oxygen-deficient ferroelectric o-phase ZrO2 (Pca2_1), uncompensated, O-site vacancy fraction 1.56%, (111) film at -2% biaxial strain, Zr32O63 cell / GGA-PBEsol (remark: not checked against measurements) / mean static permittivity (at fixed strain): 25.0 / static permittivity normal to the film (at fixed strain): 26.4 / mean optical permittivity: 5.78 / static permittivity along the long axis a (at fixed strain): 21.7 / static permittivity along b (at fixed strain): 26.7 / static permittivity along the polar axis c (at fixed strain): 26.7
gas-phase reaction MoCl(NH2)4 → Mo(NH2)4 + Cl / ωB97M-V//PBE0-D3(BJ) / bond dissociation enthalpy at 298 K: 319.9 kJ/mol / Gibbs energy of reaction at 298 K and 1 bar: 286 kJ/mol / Gibbs energy of reaction at 500 K and 1 bar: 263 kJ/mol / Gibbs energy of reaction at 700 K and 1 bar: 240 kJ/mol
SiO2 (amorphous, densified), one triplet O2 molecule, at one cell's lowest site, centred 2.47 Å from the nearest atom of the undisturbed glass, closest contact O to O 2.65 Å, at rest / r2SCAN+rVV10 (remark: the glass is a bond-switching model; the search can miss sites where the gas takes an electron or reacts) / Bader charge of the molecule: -0.04 e / share of the free molecule's spin that stays on it: 0.98 / bond length in the molecule: 1.224 Å / largest displacement of an atom of the glass: 0.19 Å / strain energy of the glass: 0.08 eV
polar orthorhombic (Pca21) ZrO2 with Sr on 3.12% of the cation sites and compensating vacancies on 1.56% of the O sites, (111) film at -1% biaxial strain, one quasi-random Zr31SrO63 cell, uniform polarization reversal with the polar and spacer layers swapping roles / GGA-PBEsol (remark: the same calculation in r2SCAN+rVV10 missed its lab check; real films switch at far lower fields) / intrinsic coercive field from the path's steepest slope (forward): 8.4 MV/cm / intrinsic coercive field from the path's steepest slope (backward): 5.6 MV/cm
fourth transition state in the aqueous cleavage of the In-O bond of In(OH)2(H2O)-OZn(OH)(H2O)2 (a cluster model of an oxide of In, Ga, Zn or Sn, such as IGZO or ITO) by H2O2 (keeping its O-O bond), 3 further explicit waters, etchant at 1 mol/L, a path on which the metal first binds the new group; at this point: In-O breaks / ωB97M-V/SMD//B3LYP-D4 / In-O Wiberg bond order (bond to the leaving group): 0.06 / intrinsic atomic orbital charge on the central In: 1.60 e / intrinsic atomic orbital charge on the leaving O: -0.84 e
GeH3(NH2) → GeH2(NH2) + H (gas phase) / PBE0-D3(BJ)//ωB97X-D3(BJ) (remark: not checked against measurements) / bond dissociation energy at 0 K: 3.28 eV
gas-phase dissociation SiI(OMe)2 → SiI(OMe) + OCH3 / B2GP-PLYP-D3(BJ)//ωB97X-D3(BJ) (remark: not checked against measurements) / bond dissociation energy at 0 K: 2.98 eV
gaseous Ag(NH3)⁻, singlet, in loosely held pieces, anion of: amminesilver / ωB97X-D3(BJ) / zero-point energy: 0.960 eV / lowest harmonic wavenumber: 66 cm-1 / highest harmonic wavenumber: 3586 cm-1
HN(CH3)2* → N(CH3)2* + H* on the Si-terminated NbSi2(10-12) surface / harmonic transition-state theory on r2SCAN+rVV10//rev-vdW-DF2 (remark: the same calculation in rev-vdW-DF2 missed its lab check on barriers) / log10 of the forward rate constant in s⁻¹ (200 °C): 5.1 / log10 of the forward rate constant in s⁻¹ (300 °C): 6.5 / log10 of the forward rate constant in s⁻¹ (400 °C): 7.5 / log10 of the backward rate constant in s⁻¹ (300 °C, per site at unit coverages): 0.3 / log10 of the reaction probability per collision from the gas (300 °C): -0.3
bare Cu(111) vs. a-HfO2 (6.7 OH/nm²), initial uptake of MoO2Cl2 with no inhibitor, precursor at 10 Pa / transition-state theory on r2SCAN+rVV10 (no better than guessing on published processes) (remark: this method missed its lab check on sticking probabilities; first steps on ideal surfaces, not a film's selectivity; one patch of a glass that a learned potential made; the limits are for a further step that takes 1 s or no time; this approach missed its lab check on selectivity) / lower limit of log10 of the uptake rate on Cu(111) over that on HfO2 (400 °C): -3.3 / lower limit of log10 of the uptake rate on Cu(111) over that on HfO2 (550 °C): -5.7 / upper limit of log10 of the uptake rate on Cu(111) over that on HfO2 (400 °C): 0.0 / upper limit of log10 of the uptake rate on Cu(111) over that on HfO2 (550 °C): 0.0
4H-carborundum, B(C) center, 4H polytype, charge 0, spin 1/2, on the quasi-cubic site of C, about C1 symmetry / DD-PBE0 on HSE06 geometries / net spin on all the B atoms: 0.30 electrons / net spin on all the C atoms: 0.50 electrons / net spin on all the Si atoms: 0.20 electrons
aqueous [Al(C2H5NO2)(OH)(H2O)4]²⁺, octahedral, singlet, ligand bound by 1 carboxyl O, protonated at amine N; ligand, in any protonation state: glycinate / B3LYP-D4/C-PCM with no outer waters / O-H bond length of the most positive H: 0.972 Å / zero-point energy: 522.2 kJ/mol / coordination number of Al: 6
a-In–Ga–Zn–O with cation ratio In:Ga:Zn = 2:1:1, O atom (bonded to 3 In; 2.84 Å from the defect) at interstitial H (charge -1; as H on metal; nearest metals In at 1.9 Å, In at 2.0 Å, Ga at 3.2 Å, Ga at 3.3 Å and In at 3.3 Å) / r2SCAN meta-GGA (remark: such values missed their lab check; a learned potential made the glass; usually not the lowest form at this charge) / quadrupole coupling C_Q of ¹⁷O: 5.35 MHz / field-gradient asymmetry η: 0.08
H2S adsorption on GaN(0001) covered by NH2 on 0.75 and NH3 on 0.25 of the top Ga atoms, coverage 0.95 per nm², intact / RPBE-D3//r2SCAN+rVV10 (remark: not checked against measurements; the slab has an unscreened polarization field) / adsorption energy (negative if bound): -0.27 eV
gaseous Ru(EtCp)Et⁻, doublet, anion of: ethyl(ethylcyclopentadienyl)ruthenium / PBE0-D3(BJ)//ωB97X-D3(BJ) / electronic energy of the quartet relative to the doublet: 0.59 eV
the gas-phase dissociative electron attachment e⁻ + Sn(OMe) → Sn⁻ + OCH3 / B2GP-PLYP-D3(BJ)//ωB97X-D3(BJ) (remark: not checked against measurements) / thermochemical threshold energy at 0 K: 2.07 eV
Si(100)-2×1 slab with one OH on every dimer atom on one side of the row and one H on every dimer atom on the other, reaction O-H* + BCl3 → O-BCl2* + HCl (first ligand exchange), 1.18 nm² cell / transition-state theory on rev-vdW-DF2//r2SCAN+rVV10 (remark: r2SCAN+rVV10 missed its lab check on barriers) / log10 of the rate of crossing the barrier in s⁻¹ (from the gas at 1 Torr, per free site, 200 °C): 1.8 / log10 of the rate of crossing the barrier in s⁻¹ (from the gas at 1 Torr, per free site, 300 °C): 1.6 / log10 of the rate of crossing the barrier in s⁻¹ (from the gas at 1 Torr, per free site, 400 °C): 1.5 / log10 of the rate constant of crossing the barrier in s⁻¹ (from the adsorbed state, 100 °C): 1.1 / log10 of the rate constant of crossing the barrier in s⁻¹ (from the adsorbed state, 200 °C): 3.7 / log10 of the rate constant of crossing the barrier in s⁻¹ (from the adsorbed state, 300 °C): 5.4
cobalt monosilicide (CoSi) [No. 198], freestanding 1.27 nm thick membrane with (111) surface orientation, made, 20 atomic layers, unlike faces with the top one Co-terminated and cut 0.71 Å above the next Si layer / r2SCAN meta-GGA (remark: not checked against measurements; magnetic here, unlike the bulk, perhaps spuriously) / excess energy over the bulk crystal (0 K): 0.246 eV/atom / excess energy per nominal surface area (0 K): 2.37 J/m²
aqueous conversion of [Y(H3SiO4)(H2O)7]²⁺ (dodecahedral, singlet, ligand bound by 1 O, protonated at O ×3) to [Y(H3SiO4)(H2O)8]²⁺ (tricapped trigonal prismatic, singlet, ligand bound by 1 O, protonated at O ×3), balanced by liquid water; ligand, in any protonation state: silicate / LC-ωPBE-D3(BJ)/SMD//B3LYP-D4 with no outer waters (remark: not checked against measurements) / standard Gibbs energy change at 25 °C: 33.9 kJ/mol
dysprosium sesquioxide (Dy2O3) [No. 206], La(Dy) center, on the 8a site with 6 O neighbours at a mean 2.28 Å / DD-RSH-CAM (remark: this charge state isn't settled) / distance from the La atom to its nearest neighbour, O (charge +2): 2.27 Å / displacement of the La atom from the lattice site (charge +2): 0.48 Å / distance from the La atom to its nearest neighbour, O (charge +1): 2.36 Å / displacement of the La atom from the lattice site (charge +1): 0.01 Å / distance from the La atom to its nearest neighbour, O (charge 0): 2.37 Å / displacement of the La atom from the lattice site (charge 0): 0.00 Å
O vacancy close to the interface between SiO2 and the underlying Si3N4, 4.1 Å into the amorphous SiO2 from interface 2, at a site bonded to 2 Si / HSE06 hybrid DFT (remark: one site in one model; a metastable level; not converged with the cell's size; this method missed its lab check; includes rebonding) / mass-weighted displacement ΔQ between the charge states (0/-1): 16.0 amu^½ Å
an O vacancy with added 2 H near the interface of SiO2 on the polar faces of 4H-SiC, 0.9 Å into the amorphous SiO2 from interface 1, the Si face, (0001), of 4H-SiC against SiO2 / HSE06 hybrid DFT (remark: one site in one model; the passivant doesn't stay bonded at the defect; not checked against measurements) / binding energy (positive if bound) relative to 2 separate atoms of interstitial H 4.1 Å into the amorphous SiO2 (Fermi level at the VBM of 4H-SiC): 0.52 eV
O2 interstitial in amorphous Ga-Zn oxide with a cation ratio of Ga:Zn = 1:2, at a site beside a void where it rests at charge 0 as a triplet O2 molecule, with O bonded to no metal, and O bonded to no metal, Fermi level at the conduction band minimum, against O2 gas / HSE06 (relaxed in HSE06) (remark: a learned potential made the glass; not checked against measurements, and a related check on crystals missed; without dispersion; one site in one model) / formation energy (charge 0): 1.11 eV / formation energy (charge -2): -0.14 eV
wurtzite GaN co-doped with Mg (16.7% of cation sites) and Zr (16.7% of cation sites), (0001) film at +2% biaxial strain, one quasi-random Ga32Mg8Zr8N48 cell / r2SCAN+rVV10 / mean Born effective charge of Ga (perpendicular to c): 2.73 e / mean Born effective charge of Ga (along c): 2.82 e / mean Born effective charge of Mg (perpendicular to c): 1.88 e / mean Born effective charge of Mg (along c): 2.07 e / mean Born effective charge of Zr (perpendicular to c): 3.82 e / mean Born effective charge of Zr (along c): 4.43 e
a-HfO2 with 6.7 F/nm², reaction Hf(OCH3)2* + F* + CH3OH(g) → Hf(OCH3)3* + HF(g) at a top Hf atom (originally bonded to 5 F and 1 O), 1.19 nm² cell / r2SCAN+rVV10 (remark: not checked against measurements; one patch of a glass that a learned potential made; the surface is metastable, as it has a lower form) / reaction energy of the ligand's uptake: 0.32 eV
gas-phase reaction TiCp2Et2 → TiCp2HEt + C2H4 / transition-state theory on PBE0-D3(BJ) (remark: not checked against measurements) / log10 of the high-pressure rate constant in s⁻¹ (200 °C): -1.9 / log10 of the high-pressure rate constant in s⁻¹ (300 °C): 0.7 / log10 of the high-pressure rate constant in s⁻¹ (400 °C): 2.5
interstitial O at the Al3Sc(111)/Ru(0001) coincidence interface, one solute atom per 0.87 nm², matched at 3:13 surface cells, rotated by 16.1°, Ru strained by 2.7% and 2.7% / r2SCAN meta-GGA (remark: not checked against measurements; an idealized interface, with no sites tried inside the Ru; the conductor would break within itself first) / free-surface segregation energy from an interstitial site in bulk Al3Sc (negative if bound) (solute on the Al3Sc fracture surface): -1.68 eV
SiGe (F-43m) with Bi on 3.12% of the Si sites (7.3×10²⁰ cm⁻³), ordered alloy, periodic array of neutral dopants, at the undoped r2SCAN lattice, no spin-orbit coupling / LAK on r2SCAN geometries (remark: the same calculation in HSE06 missed its lab check) / computed change in the band gap on doping (between the host-like band edges): -0.071 eV
an isolated pair of neutral V and Cu atoms, lowest electronic state found / scalar-relativistic r2SCAN / energy of the next electron configuration found above the lowest (1.6 Å apart): 0.06 eV / energy of the next electron configuration found above the lowest (1.8 Å apart): 0.12 eV / energy of the next electron configuration found above the lowest (2 Å apart): 0.13 eV
first intermediate in the aqueous cleavage of the Si-Ge bond of Si(OSiH3)(GeH3)2-GeH3 (a cluster model of SiGe under its native oxide) by HF2⁻, 3 further explicit waters, etchant at 1 mol/L, associative path; at this point: adduct / ωB97M-V/SMD//B3LYP-D4 / Si-Ge Wiberg bond order (bond to the leaving group): 0.93 / intrinsic atomic orbital charge on the central Si: 0.71 e / intrinsic atomic orbital charge on the leaving Ge: 0.18 e / Si-F Wiberg bond order (new bond): 0.28
gas-phase dissociative ionization e⁻ + Ge(tBu)Cl3 → GeCl3 + tBu⁺ + 2 e⁻ / PBE0-D3(BJ)//ωB97X-D3(BJ) (remark: not checked against measurements) / thermochemical threshold energy at 0 K: 9.69 eV
AlN (10-10) surface, NH2:Al = 1:1 and H:N = 1:1 in the top layer, NH2 on Al and H on N, reaction N-H* + MoO2Cl2 → N-MoO2Cl* + HCl (first ligand exchange), 0.93 nm² cell / HSE06-D3(BJ)//r2SCAN+rVV10 (remark: not checked against measurements) / adsorption energy before reaction (negative if bound): -1.83 eV / reaction energy (from the separated reactants to the separated products): -0.43 eV / reaction energy (from the separated reactants to the separated products, at the best site found): -0.72 eV / reaction energy (from the separated reactants to the adsorbed products, before desorption): -1.78 eV / desorption energy of the gaseous product: 1.35 eV